DFT (LDA) gives SnPbS2 (P4/mmm) (remark: doubtful: the cell and its end members may not have kept one structure) an energy of mixing from PbS and SnS in the Fm-3m structure of 4.278 meV/atom. DFT-PBEsol predicts that SnPb₃S₄ (Pm3̄m) (remark: doubtful: the cell and its end members may not have kept one structure) has an energy of mixing from PbS and SnS in the Fm-3m structure of 5.809 meV/atom.